NZP-type CsZr2(PO4)3 (evaluated at temperature T = 300 K) was studied in r2SCAN, where its lattice thermal conductivity within one 100 nm grain (a) equals 1.7 W/(m K), its lattice thermal conductivity within one 100 nm grain (b) equals 1.7 W/(m K) and its lattice thermal conductivity within one 100 nm grain (c) equals 1.9 W/(m K).
Within r2SCAN, Li2PdP2O7 [Imma, No. 74] (evaluated at temperature T = 600 K) is found to have a lattice thermal conductivity within one 100 nm grain (a) of 1.9 W/(m K), a lattice thermal conductivity within one 100 nm grain (b) of 2.9 W/(m K) and a lattice thermal conductivity within one 100 nm grain (c) of 1.4 W/(m K).
Within r2SCAN+U+rVV10, O1-NiO2 [P-3m1, No. 164] (evaluated at temperature T = 300 K) is found to have a lattice thermal conductivity within one 100 nm grain (a) of 140 W/(m K), a lattice thermal conductivity within one 100 nm grain (b) of 140 W/(m K) and a lattice thermal conductivity within one 100 nm grain (c) of 2.3 W/(m K).
AlIrF6 [R-3, No. 148] (evaluated at temperature T = 600 K) was studied in r2SCAN, where its lattice thermal conductivity within one 100 nm grain (a) equals 5.8 W/(m K), its lattice thermal conductivity within one 100 nm grain (b) equals 5.8 W/(m K) and its lattice thermal conductivity within one 100 nm grain (c) equals 7.5 W/(m K).
orthorhombic SiP2 [Pbam, No. 55] (evaluated at temperature T = 300 K) was studied in r2SCAN+rVV10, where its lattice thermal conductivity within one 100 nm grain (a) equals 5.9 W/(m K), its lattice thermal conductivity within one 100 nm grain (b) equals 1.0 W/(m K) and its lattice thermal conductivity within one 100 nm grain (c) equals 40 W/(m K).
Within r2SCAN+rVV10, HgZn3Se4 [Pmn21, No. 31] (evaluated at temperature T = 300 K) is found to have a lattice thermal conductivity within one 100 nm grain (a) of 1.7 W/(m K), a lattice thermal conductivity within one 100 nm grain (b) of 1.3 W/(m K) and a lattice thermal conductivity within one 100 nm grain (c) of 1.6 W/(m K).
Mg2CdSe3 [Cc] (at 300 K) was studied in r2SCAN+rVV10, where its lattice thermal conductivity within one 100 nm grain (a) equals 2.8 W/(m K), its lattice thermal conductivity within one 100 nm grain (b) equals 2.4 W/(m K) and its lattice thermal conductivity within one 100 nm grain (c) equals 2.9 W/(m K).
CoSb2O4 [P42/m] (at 600 K) was studied in r2SCAN+U, where its lattice thermal conductivity within one 100 nm grain (a) equals 1.2 W/(m K), its lattice thermal conductivity within one 100 nm grain (b) equals 1.2 W/(m K) and its lattice thermal conductivity within one 100 nm grain (c) equals 1.5 W/(m K).
Within r2SCAN+U, AlMoO(PO4)2 [P4/ncc] (at 300 K) is found to have a lattice thermal conductivity within one 100 nm grain (a) of 1.5 W/(m K), a lattice thermal conductivity within one 100 nm grain (b) of 1.5 W/(m K) and a lattice thermal conductivity within one 100 nm grain (c) of 1.6 W/(m K).
ZnBeTe2 [Pmc21, No. 26] (evaluated at temperature T = 300 K) was studied in r2SCAN+rVV10, where its lattice thermal conductivity within one 100 nm grain (a) equals 8.7 W/(m K), its lattice thermal conductivity within one 100 nm grain (b) equals 6.3 W/(m K) and its lattice thermal conductivity within one 100 nm grain (c) equals 6.0 W/(m K).
ZnGeO3 [Pnma, No. 62] (evaluated at temperature T = 600 K) was studied in r2SCAN, where its lattice thermal conductivity within one 100 nm grain (a) equals 3.3 W/(m K), its lattice thermal conductivity within one 100 nm grain (b) equals 3.1 W/(m K) and its lattice thermal conductivity within one 100 nm grain (c) equals 3.0 W/(m K).
SrPdIrO6 [P-31c, No. 163] (evaluated at temperature T = 600 K) was studied in r2SCAN, where its lattice thermal conductivity within one 100 nm grain (a) equals 3.2 W/(m K), its lattice thermal conductivity within one 100 nm grain (b) equals 3.2 W/(m K) and its lattice thermal conductivity within one 100 nm grain (c) equals 1.4 W/(m K).
Li2CdSiS4 [Pmn21, No. 31] (evaluated at temperature T = 600 K) was studied in r2SCAN, where its lattice thermal conductivity within one 100 nm grain (a) equals 1.8 W/(m K), its lattice thermal conductivity within one 100 nm grain (b) equals 1.0 W/(m K) and its lattice thermal conductivity within one 100 nm grain (c) equals 1.5 W/(m K).
CaSn2F6 [C2/c, No. 15] (evaluated at temperature T = 300 K) was studied in r2SCAN, where its lattice thermal conductivity within one 100 nm grain (a) equals 1.3 W/(m K), its lattice thermal conductivity within one 100 nm grain (b) equals 1.1 W/(m K) and its lattice thermal conductivity within one 100 nm grain (c) equals 1.3 W/(m K).
Within r2SCAN+rVV10, Rb6OBr4 [R-3c, No. 167] (evaluated at temperature T = 300 K) is found to have a lattice thermal conductivity within one 100 nm grain (a) of 0.30 W/(m K), a lattice thermal conductivity within one 100 nm grain (b) of 0.30 W/(m K) and a lattice thermal conductivity within one 100 nm grain (c) of 0.50 W/(m K).
ZnMoO4 [P2/c] (at 300 K) was studied in r2SCAN, where its lattice thermal conductivity within one 100 nm grain (a) equals 3.1 W/(m K), its lattice thermal conductivity within one 100 nm grain (b) equals 1.6 W/(m K) and its lattice thermal conductivity within one 100 nm grain (c) equals 4.6 W/(m K).
Ga3PSe3 [Pmn21] (at 300 K) was studied in r2SCAN, where its lattice thermal conductivity within one 100 nm grain (a) equals 8.0 W/(m K), its lattice thermal conductivity within one 100 nm grain (b) equals 2.0 W/(m K) and its lattice thermal conductivity within one 100 nm grain (c) equals 3.1 W/(m K).
Within r2SCAN+U, calcite-type MnCO3 (evaluated at temperature T = 300 K) is found to have a lattice thermal conductivity within one 100 nm grain (a) of 5.4 W/(m K), a lattice thermal conductivity within one 100 nm grain (b) of 5.4 W/(m K) and a lattice thermal conductivity within one 100 nm grain (c) of 4.8 W/(m K).
Within r2SCAN, Sr3Al2MoO9 [P-3m1, No. 164] (evaluated at temperature T = 300 K) is found to have a lattice thermal conductivity within one 100 nm grain (a) of 6.4 W/(m K), a lattice thermal conductivity within one 100 nm grain (b) of 6.4 W/(m K) and a lattice thermal conductivity within one 100 nm grain (c) of 6.1 W/(m K).
Within r2SCAN+rVV10, YAlSe3 [Cmc21, No. 36] (evaluated at temperature T = 300 K) is found to have a lattice thermal conductivity within one 100 nm grain (a) of 4.5 W/(m K), a lattice thermal conductivity within one 100 nm grain (b) of 0.38 W/(m K) and a lattice thermal conductivity within one 100 nm grain (c) of 2.3 W/(m K).
LaY3Sc4O12 [Pm, No. 6] (evaluated at temperature T = 600 K) was studied in r2SCAN, where its lattice thermal conductivity within one 100 nm grain (a) equals 1.7 W/(m K), its lattice thermal conductivity within one 100 nm grain (b) equals 1.6 W/(m K) and its lattice thermal conductivity within one 100 nm grain (c) equals 1.7 W/(m K).
Within r2SCAN, BaRuIrO6 [P312, No. 149] (evaluated at temperature T = 300 K) is found to have a lattice thermal conductivity within one 100 nm grain (a) of 5.3 W/(m K), a lattice thermal conductivity within one 100 nm grain (b) of 5.3 W/(m K) and a lattice thermal conductivity within one 100 nm grain (c) of 1.9 W/(m K).
Within r2SCAN+U, CaNi2Fe(PO4)3 [Imma] (at 600 K) is found to have a lattice thermal conductivity within one 100 nm grain (a) of 1.6 W/(m K), a lattice thermal conductivity within one 100 nm grain (b) of 1.7 W/(m K) and a lattice thermal conductivity within one 100 nm grain (c) of 1.9 W/(m K).
Sr2Cu2HfS5 [C2/m, No. 12] (evaluated at temperature T = 300 K) was studied in r2SCAN, where its lattice thermal conductivity within one 100 nm grain (a) equals 0.94 W/(m K), its lattice thermal conductivity within one 100 nm grain (b) equals 2.5 W/(m K) and its lattice thermal conductivity within one 100 nm grain (c) equals 0.81 W/(m K).
Within r2SCAN+U, V2SiO4 [Pnma, No. 62] (evaluated at temperature T = 300 K) is found to have a lattice thermal conductivity within one 100 nm grain (a) of 7.3 W/(m K), a lattice thermal conductivity within one 100 nm grain (b) of 10 W/(m K) and a lattice thermal conductivity within one 100 nm grain (c) of 13 W/(m K).
MnRuSe2 [P-4m2, No. 115] (evaluated at temperature T = 600 K) was studied in r2SCAN+rVV10 (remark: metallic, and in good metals electrons carry most of the heat; the lattice part leaves out scattering by electrons, so may be too high), where its lattice thermal conductivity within one 100 nm grain (a) equals 4.3 W/(m K), its lattice thermal conductivity within one 100 nm grain (b) equals 4.3 W/(m K) and its lattice thermal conductivity within one 100 nm grain (c) equals 0.60 W/(m K).
ErAgW2O8 [C2/m] (at 600 K) was studied in r2SCAN, where its lattice thermal conductivity within one 100 nm grain (a) equals 1.0 W/(m K), its lattice thermal conductivity within one 100 nm grain (b) equals 1.0 W/(m K) and its lattice thermal conductivity within one 100 nm grain (c) equals 1.1 W/(m K).
Ba2Ni2ClF7 [P21/m, No. 11] (evaluated at temperature T = 300 K) was studied in r2SCAN+U, where its lattice thermal conductivity within one 100 nm grain (a) equals 1.0 W/(m K), its lattice thermal conductivity within one 100 nm grain (b) equals 1.9 W/(m K) and its lattice thermal conductivity within one 100 nm grain (c) equals 1.3 W/(m K).
weberite-type Gd3NbO7 [C2221, No. 20] (evaluated at temperature T = 300 K) was studied in r2SCAN, where its lattice thermal conductivity within one 100 nm grain (a) equals 1.4 W/(m K), its lattice thermal conductivity within one 100 nm grain (b) equals 1.6 W/(m K) and its lattice thermal conductivity within one 100 nm grain (c) equals 2.3 W/(m K).
Sr4AlRuO8 [Cmmm, No. 65] (evaluated at temperature T = 600 K) was studied in r2SCAN, where its lattice thermal conductivity within one 100 nm grain (a) equals 3.0 W/(m K), its lattice thermal conductivity within one 100 nm grain (b) equals 2.5 W/(m K) and its lattice thermal conductivity within one 100 nm grain (c) equals 3.0 W/(m K).
Within r2SCAN, Er2SiO5 [P21/c, No. 14] (evaluated at temperature T = 600 K) is found to have a lattice thermal conductivity within one 100 nm grain (a) of 1.3 W/(m K), a lattice thermal conductivity within one 100 nm grain (b) of 1.7 W/(m K) and a lattice thermal conductivity within one 100 nm grain (c) of 1.7 W/(m K).
BaAl4Sb2O12 [I4/m, No. 87] (evaluated at temperature T = 300 K) was studied in r2SCAN, where its lattice thermal conductivity within one 100 nm grain (a) equals 4.4 W/(m K), its lattice thermal conductivity within one 100 nm grain (b) equals 4.4 W/(m K) and its lattice thermal conductivity within one 100 nm grain (c) equals 6.6 W/(m K).